Computed values

We ran DFT (PBEsol) on the iron sulfide FeS [P63/mmc] (cell parameters taken from VS) and found that its magnetic moment is 1.02 μB per atom.

We ran r2SCAN meta-GGA on the chromium titanium telluride CrTi2Te4 [C2/m] (two-up, one-down spin sequence) and found that its magnetic moment is 0.10 μB per atom.

We ran r2SCAN meta-GGA on MnIrZn4 intermetallic [C2/m] (+1.5% axial strain in the [100] direction) and found that its magnetic moment is 0.00 μB per atom.

We ran HSE06 hybrid DFT on the iron cobalt telluride FeCo2Te4 [C2/m] and found that its magnetic moment is 0.38 μB per atom.

We ran DFT (PBEsol) on the nickel cobalt germanide NiCo4Ge2 [R-3m] ((0001) in-plane biaxial strain of +1.5%) and found that its magnetic moment is 0.29 μB per atom.

We ran rMS-RPBEl on IrCo2Cu2Al intermetallic [Imm2] and found that its magnetic moment is 0.63 μB per atom.

When Co2Pt2Cu3 intermetallic [C2/m] (+1.5% biaxial strain parallel to (001), zero out-of-plane strain) is calculated with HSE06 hybrid DFT, the magnetic moment is 0.70 μB per atom.

When the cobalt nickel silicide Co4NiSi5 [P4/m] is calculated with SOGGA, the magnetic moment is 0.06 μB per atom.